Q: What does r²SCAN+rVV10 give for (dimethylamino)trimethylsilane adsorbed on clean Ru(0001) (intact molecule, surface coverage 0.99 nm^-2)?
A: The shortest bond from adsorbate N to surface Ru is 2.35 Å, the largest change in Si-N bond length on adsorption is 0.084 Å, the largest change in C-N bond length on adsorption is 0.030 Å and the largest change in C-H bond length on adsorption is 0.023 Å.